{"compound": "diamond cubic silicon", "space_group": "Fd-3m, no. 227", "system": "complex of interstitial H and a substitutional Pd impurity (H_{i}–Pd_{Si}), charge 0, spin 1/2, about C1 symmetry, nucleus: Pd with 1 H at 1.66 Å and 4 Si at 2.33 to 2.44 Å, part of the defect, 2.41 Å from the atom with the most spin", "method": "PBEsol on HSE06 geometries", "remark": "transition-metal guests' couplings missed their lab check; the orbital term is left out, and may be large", "isotropic ¹⁰⁵Pd hyperfine coupling a [MHz]": -1.21, "¹⁰⁵Pd axial hyperfine constant b (with A∥ = a + 2b) [MHz]": -17.8}